First-principles data

## an O vacancy with added H near the interface of Al2O3 on GaN(0001), 1.1 Å into the amorphous Al2O3 from interface 1, the Ga face, (0001), of GaN against Al2O3
r²SCAN results
remark: one site in one model; one charge is only metastable; includes a wider rearrangement of the stack; the same calculation in HSE06 missed its lab check
transition level above valence band of GaN (+1/0): 3.13 eV

## near-interface V_O–H defect in the Al₂SiO₅/GaN(0001) stack, 1.1 Å from the N-face GaN (0001̄) interface (interface 2) into the amorphous Al₂SiO₅
r²SCAN results
remark: one site in one model; the passivant doesn't stay bonded at the defect; includes a wider rearrangement of the stack; its depth differs with its charge; the same calculation in HSE06 missed its lab check
transition level above valence band of GaN (+3/+1): 1.72 eV